DFT results

r2SCAN+rVV10 run on delta-MoN [P63mc] finished: formation energy = -0.59 eV/atom; vs experiment: MoN (phase not stated): formation enthalpy -0.369 eV/atom
r2SCAN+rVV10 run on cubic MgO2 finished: formation energy = -1.93 eV/atom; vs experiment: formation enthalpy -148.9 kcal/mol (298 K)
r²SCAN run on Cu2CdSn3S8 [R-3m] finished: formation energy = -0.53 eV/atom
r²SCAN run on I6Li3MnO18 [P-1] finished: formation energy = -0.80 eV/atom
r2SCAN+rVV10 run on CdMgS2 [I-42d] finished: formation energy = -1.21 eV/atom
r²SCAN run on MnPd5 [P-62m] finished: formation energy = -0.23 eV/atom
r²SCAN run on As2Ni2Sr [I4/mmm] finished: formation energy = -0.73 eV/atom
r²SCAN run on BCo3GaGd [P6/mmm] finished: formation energy = -0.38 eV/atom
r²SCAN run on AcHf2N3 [Immm] finished: formation energy = -1.71 eV/atom
r²SCAN run on F5LiNi2 [Cmcm] finished: formation energy = -2.42 eV/atom
r²SCAN run on Ag16Be7NiGe8S32 [C2] finished: formation energy = -0.51 eV/atom
r2SCAN+rVV10 run on beta-P2Zn [P21/c] finished: formation energy = -0.31 eV/atom; vs experiment: P2Zn (phase not stated): formation enthalpy -101.7 kJ/mol (298 K, relative to white phosphorus)
r²SCAN run on Cu3Sc2 [Cmcm] finished: formation energy = -0.19 eV/atom
r²SCAN run on K4ReO4 [C2/m] finished: formation energy = -1.61 eV/atom
rev-vdW-DF2 run on rhombohedral K2O3Sn2 finished: formation energy = -1.56 eV/atom
PBEsol run on CrSn8Ge7F48 [Fmmm] finished: formation energy = -2.38 eV/atom
r²SCAN run on GdPdZn [P-62m] finished: formation energy = -0.71 eV/atom
r²SCAN run on TiVI6 [P-31m] finished: formation energy = -0.87 eV/atom
r²SCAN run on GaLaMg [P-62m] finished: formation energy = -0.55 eV/atom
r2SCAN+rVV10 run on K2CO3 [P21/c] finished: formation energy = -1.96 eV/atom; vs experiment: formation enthalpy -1151 kJ/mol (298 K)
HSE06 run on Ag15Ga16KS8Se24 [P1] finished: formation energy = -0.61 eV/atom
r²SCAN run on CGd2O5 [Cmcm] finished: formation energy = -2.99 eV/atom
r²SCAN run on CNZr6 [P-31c] finished: formation energy = -0.74 eV/atom
r²SCAN run on AuLa2Rh2 [Cmmm] finished: formation energy = -0.80 eV/atom